Computed values

According to r2SCAN+rVV10, CaSbTe₂F in #129 has a R at λ = 450 nm of 47 %, a R at λ = 550 nm of 52 %, a R at λ = 633 nm of 49 % and a R at λ = 650 nm of 49 %. At the r2SCAN meta-GGA level, ReRh₂Pt₂ in #139 shows a R at λ = 450 nm of 70 %, a R at λ = 550 nm of 75 %, a R at λ = 633 nm of 74 % and a R at λ = 650 nm of 74 %. At the r2SCAN+rVV10 level, Ca₂Sb in #129 shows a R at λ = 450 nm of 36 %, a R at λ = 550 nm of 33 %, a R at λ = 633 nm of 31 % and a R at λ = 650 nm of 30 %. At the r2SCAN meta-GGA level, Sc₂V₄Si₃C₃ in #15 shows a R at λ = 450 nm of 45 %, a R at λ = 550 nm of 46 %, a R at λ = 633 nm of 51 % and a R at λ = 650 nm of 51 %. According to r2SCAN meta-GGA, SrCo2B2 in I4/mmm has a R at λ = 450 nm of 30 %, a R at λ = 550 nm of 40 %, a R at λ = 633 nm of 44 % and a R at λ = 650 nm of 43 %. At the r2SCAN meta-GGA level, Ba₂MgZn₃Si₄ in #115 shows a R at λ = 450 nm of 53 %, a R at λ = 550 nm of 47 %, a R at λ = 633 nm of 45 % and a R at λ = 650 nm of 45 %. At the r2SCAN meta-GGA level, Sr2Ir2ZnGa in Ibam shows a R at λ = 450 nm of 59 %, a R at λ = 550 nm of 57 %, a R at λ = 633 nm of 56 % and a R at λ = 650 nm of 57 %. According to r2SCAN meta-GGA, LaYSc₂ in #225 has a R at λ = 450 nm of 48 %, a R at λ = 550 nm of 43 %, a R at λ = 633 nm of 48 % and a R at λ = 650 nm of 49 %.